{"compound": "PbHfO3/SrSnO3, (001) orientation, at the in-plane lattice constant of LaScO3", "method": "a dielectric-dependent hybrid + SOC", "hole barrier from the first layer into the second [eV]": 1.421, "theoretical first layer's gap [eV]": 3.482, "theoretical second layer's gap [eV]": 4.255}